Simulation summary

With rVV10, we obtain for 2H-WTe2 (P63/mmc) (-0.75% uniaxial strain along [1-100]) a lattice parameter a of 3.578 Å, a cell length c of 14.28 Å, a density of 9.166 g/cm^3, a ⟨d_NN⟩ of 2.763 Å, a minimum distance from Te to its nearest neighbors of 2.763 Å and a maximum distance from Te to its first-shell neighbors of 2.768 Å. Experimentally, unstrained WTe2 (orthorhombic, Pmn21) has a density of 9.43 g/cm³ (298 K). Calculations on MoTiO4F2 (Pmmm) (2 GPa) with DFT (PBE) yield a lattice parameter a of 3.760 Å, a unit-cell parameter b of 3.998 Å, a cell length c of 7.599 Å, a density of 3.574 g/cm^3, a ⟨d_NN⟩ of 1.887 Å and an average distance from the Ti site to its 6 nearest neighbors of 1.953 Å. Calculations on Hf2LaNaO6 (P4/mmm) with DFT (PBEsol) yield a lattice parameter a of 4.059 Å, a cell length c of 8.259 Å, a density of 7.505 g/cm^3 and a ⟨d_NN⟩ of 2.199 Å. With PBE+U, we obtain for CrAg5O4 (Pmn2_1) a lattice parameter a of 9.162 Å, a unit-cell parameter b of 5.885 Å and a cell length c of 5.766 Å. Calculations on CoPdSi4 (P4/mmm) (+0.75% (001) biaxial strain) with DFT (PBEsol) yield a lattice parameter a of 3.814 Å, a cell length c of 5.788 Å, a density of 5.476 g/cm^3, a ⟨d_NN⟩ of 2.342 Å, a minimum distance from Co to its nearest neighbors of 2.315 Å and a maximum distance from Co to its first-shell neighbors of 2.315 Å. With PBE+D3(BJ), we obtain for B4N3P (P-6m2) a lattice parameter a of 2.724 Å, a cell length c of 13.21 Å, a density of 2.274 g/cm^3 and a ⟨d_NN⟩ of 1.572 Å. With PBE+D3(BJ), we obtain for VW3S7Se (P3m1) a lattice parameter a of 3.167 Å, a cell length c of 24.07 Å, a density of 7.194 g/cm^3, a ⟨d_NN⟩ of 2.402 Å, a minimum distance from S to its nearest neighbors of 2.347 Å and a maximum distance from S to its first-shell neighbors of 2.409 Å. Calculations on wurtzite ZnSe (P63mc) (-1.5% biaxial strain in the (0001) plane) with DFT (PBE) yield a lattice parameter a of 3.988 Å, a cell length c of 6.710 Å, a density of 5.188 g/cm^3, a ⟨d_NN⟩ of 2.462 Å, a minimum distance from Zn to its nearest neighbors of 2.462 Å and a maximum distance from Zn to its first-shell neighbors of 2.483 Å. Experiment gives unstrained ZnSe (wurtzite, P63mc) a = 4 Å (metastable phase) and a density of 5.26 g/cm³ (300 K). With r2SCAN meta-GGA, we obtain for MoIrO5 (Amm2) (+2.4% (001) biaxial strain) a lattice parameter a of 3.852 Å, a unit-cell parameter b of 4.019 Å, a cell length c of 12.27 Å, a density of 6.439 g/cm^3, a ⟨d_NN⟩ of 1.913 Å and a minimum distance from O to its nearest neighbors of 1.768 Å. With r2SCAN meta-GGA, we obtain for MgZn3O4 (P3m1) (-1.6% biaxial strain in the (0001) plane) a lattice parameter a of 3.199 Å, a cell length c of 10.53 Å, a density of 5.060 g/cm^3, a ⟨d_NN⟩ of 1.961 Å, a minimum distance from Zn to its nearest neighbors of 1.963 Å and a maximum distance from Zn to its first-shell neighbors of 1.975 Å. With DFT (PBE), we obtain for Ni2CoCrB4 (Pm) (-0.75% (001) biaxial strain) a lattice parameter a of 4.000 Å, a unit-cell parameter b of 2.972 Å, a cell length c of 5.420 Å, a density of 7.000 g/cm^3, a ⟨d_NN⟩ of 1.958 Å and a minimum distance from Cr to its nearest neighbors of 2.133 Å. With DFT (PBEsol), we obtain for Mg2SnGeO6 (Cm) (-0.8% biaxial strain in the (100) plane) a lattice parameter a of 12.89 Å, a unit-cell parameter b of 3.123 Å, a cell length c of 5.946 Å, a density of 4.752 g/cm^3, a ⟨d_NN⟩ of 1.868 Å and a minimum distance from Ge to its nearest neighbors of 1.714 Å.